Calculated properties

spinel zinc gallate [Fd3̄m] by DFT (PBEsol) → volume 10.4 Å³/atom
triclinic C₁₆H₄F₆P₂Se₂ [P1̄] by HSE06+D3 → calculated smallest direct gap 2.273 eV
BiNi2F9 [P321] by DFT (r2SCAN) → density 5.376 g/cm³, mean distance to the nearest neighbour 1.907 Å, lattice constant a 4.982 Å, lattice constant c 7.147 Å, mean distance from the Ni site to its 6 nearest neighbours 1.878 Å
Na2CdBr4 [Cmmm], -0.75% uniaxial strain along [001] by hybrid DFT (HSE06) → lattice constant a 8.572 Å, lattice constant b 11.97 Å, lattice constant c 4.097 Å, density 3.777 g/cm³, mean distance to the nearest neighbour 2.851 Å, shortest distance from Cd to its first shell of neighbours 2.796 Å
tetragonal CuHfTi [P4/nmm], +0.75% biaxial strain in the (110) plane by OFR2 → density of states within about 0.2 eV of the Fermi level 0.545 states/eV per atom
MnPd4CuGa2 [P4/mmm], at 1.5 GPa by PET-OMat-S (machine-learned potential) → volume 14.3 Å³/atom
orthorhombic GeScTe₄ [Cmc2₁] by r2SCAN+rVV10 → density of states within about 0.4 eV of the Fermi level 0.391 states/eV per atom
monoclinic Au₃Co₃Fe [Cm] by DFT (PBEsol) → volume 13.6 Å³/atom